Formula	System	Functional	Remark	Result
clean Mo(110)	inhibitor layer of CF3COOH (bound by CF3COOH → C2OF3* + O* + ½ H2), 1.54 nm² supercell	rev-vdW-DF2//r2SCAN+rVV10	r2SCAN+rVV10 missed its lab check on layers' densities and losses; the first product reacted further	saturation density of molecules, until sites are exhausted or further molecules bind over 2.0 eV more weakly than the first 3.9 molecules per nm²
bare Ru(0001)	inhibitor layer of FC6H4NH2 (bound by FC6H4NH2 → C6H5NF* + ½ H2), 1.57 nm² cell	r2SCAN+rVV10	this method missed its lab check on layers' densities and losses	saturation density of molecules, until sites are exhausted or further molecules bind over 2.0 eV more weakly than the first 2.5 molecules per nm²
clean Cu(110)	inhibitor layer of (dimethylamino)trimethylsilane (bound by SiMe3(NMe2) → SiC5H14N* + ½ H2), 1.08 nm² supercell	r2SCAN+rVV10	this method missed its lab check on layers' densities and losses	saturation density of molecules, until sites are exhausted or further molecules bind over 0.5 eV more weakly than the first 1.9 molecules per nm²
OH-terminated amorphous SiO₂ (4.1 OH nm⁻²)	inhibitor layer of 2,2,6,6-tetramethyl-3,5-heptanedione (enol) (bound by Hthd + OH* → C11H19O2* + H2O), 1.45 nm² supercell	ωB97M-V//r2SCAN+rVV10	r2SCAN+rVV10 missed its lab check on layers' densities and losses; one patch of a glass that a learned potential made; the full layer is unfavourable at 200 °C and 100 Pa; the slab has a lower form	saturation density of molecules, until sites are exhausted or further molecules bind over 0.6 eV more weakly than the first 1.4 molecules per nm²
amorphous HfO2 with 6.7 F per nm²	inhibitor layer of (dimethylamino)trimethylsilane (bound by SiMe3(NMe2) + F* → C2H6N* + SiC3H9F), 1.19 nm² cell	ωB97M-V//r2SCAN+rVV10	r2SCAN+rVV10 missed its lab check on layers' densities and losses; another form might fill its gaps; one patch of a glass that a learned potential made; the slab has a lower form; this layer may not form	saturation density of molecules, until sites are exhausted or further molecules bind over 0.8 eV more weakly than the first 2.5 molecules per nm²
amorphous Si₃N₄ with 4.3×10¹⁴ cm⁻² NH₂ and 4.3×10¹⁴ cm⁻² NH	inhibitor layer of 2,2,6,6-tetramethyl-3,5-heptanedione (enol) (bound by Hthd + NH2* → C11H19O2* + NH3), 1.16 nm² supercell	ωB97M-V//r2SCAN+rVV10	r2SCAN+rVV10 missed its lab check on layers' densities and losses; one patch of a glass that a learned potential made; the slab has a lower form; this layer may not form	saturation density of molecules, until sites are exhausted or further molecules bind over 0.6 eV more weakly than the first 1.7 molecules per nm²
clean, unfunctionalized surface of amorphous Al₂O₃	inhibitor layer of (dimethylamino)trimethylsilane (bound by SiMe3(NMe2) → SiC4H12N* + CH3*), 1.11 nm² supercell	HSE06-D3(BJ)//r2SCAN+rVV10	r2SCAN+rVV10 missed its lab check on layers' densities and losses; one more molecule would fit; one patch of a glass that a learned potential made	saturation density of molecules, until sites are exhausted or further molecules bind over 0.9 eV more weakly than the first 0.9 molecules per nm²
TiN(111) capped by 1 ML O in the next-layer N positions, with one in three O bearing H	inhibitor layer of bis(dimethylamino)dimethylsilane (bound by SiMe2(NMe2)2 + H* → SiC4H12N* + C2H7N), 1.62 nm² supercell	optB88-vdW//r2SCAN+rVV10	r2SCAN+rVV10 missed its lab check on layers' densities and losses; sensitive to the site; some protons have moved; this layer may not form	saturation density of molecules, until sites are exhausted or further molecules bind over 1.3 eV more weakly than the first 1.8 molecules per nm²
bare C54-TiSi₂(001) slab	inhibitor layer of pyridine (bound by pyridine → C5H4N* + H*), 1.57 nm² supercell	optB88-vdW//r2SCAN+rVV10	r2SCAN+rVV10 missed its lab check on layers' densities and losses; the slab has a lower form	saturation density of molecules, until sites are exhausted or further molecules bind over 1.0 eV more weakly than the first 3.8 molecules per nm²
bare W(110)	inhibitor layer of butanoic acid (bound by nPrCOOH → C4H7O* + O* + ½ H2), 1.48 nm² cell	RPBE//r2SCAN+rVV10	r2SCAN+rVV10 missed its lab check on layers' densities and losses; the first product reacted further	saturation density of molecules, until sites are exhausted or further molecules bind over 1.9 eV more weakly than the first 4.0 molecules per nm²
OH-terminated amorphous InGaZnO₄ (6.9 OH nm⁻²)	inhibitor layer of aniline (bound by aniline + OH* → C6H6N* + H2O), 1.16 nm² supercell	rev-vdW-DF2//r2SCAN+rVV10	r2SCAN+rVV10 missed its lab check on layers' densities and losses; one patch of a glass that a learned potential made; sensitive to the site; the slab has a lower form	saturation density of molecules, until sites are exhausted or further molecules bind over 0.7 eV more weakly than the first 4.3 molecules per nm²
clean Pt(111)	inhibitor layer of 3-hexyne (bound by hexyne → C6H9* + ½ H2), 1.67 nm² supercell	rev-vdW-DF2//r2SCAN+rVV10	r2SCAN+rVV10 missed its lab check on layers' densities and losses	saturation density of molecules, until sites are exhausted or further molecules bind over 2.0 eV more weakly than the first 3.0 molecules per nm²
hydroxylated m-ZrO₂(1̄11) with 4.5 bridging OH/nm²	inhibitor layer of pyridine (bound by pyridine → pyridine*), 1.33 nm² supercell	optB88-vdW//r2SCAN+rVV10	r2SCAN+rVV10 missed its lab check on layers' densities and losses; this layer may not form	saturation density of molecules, until sites are exhausted or further molecules bind over 0.5 eV more weakly than the first 4.5 molecules per nm²
bare (100) face of TiC	inhibitor layer of butanethiol (bound by BuSH → C4H9S* + H*), 1.21 nm² supercell	optB88-vdW//r2SCAN+rVV10	r2SCAN+rVV10 missed its lab check on layers' densities and losses	saturation density of molecules, until sites are exhausted or further molecules bind over 0.5 eV more weakly than the first 2.5 molecules per nm²
clean Co(0001)	inhibitor layer of ethanol (bound by EtOH → C2H5O* + ½ H2), 1.47 nm² supercell	rev-vdW-DF2//r2SCAN+rVV10	r2SCAN+rVV10 missed its lab check on layers' densities and losses	saturation density of molecules, until sites are exhausted or further molecules bind over 0.5 eV more weakly than the first 5.4 molecules per nm²